| crystal | system | method | remark | ICOHP_avg,before of retained Ir–Ir back bonds for surface Ir that ends up bonded to 1 added N [eV] | mean ICOHP per intact Ir–Ir back bond in the modified surface, surface Ir carrying 1 added N [eV] |
|---|---|---|---|---|---|
| initially bare Ir(111), after adsorbing 3.9 N per nm² | 0.76 nm² cell | r2SCAN+rVV10 | from a provisional projection | -1.53 | -1.32 |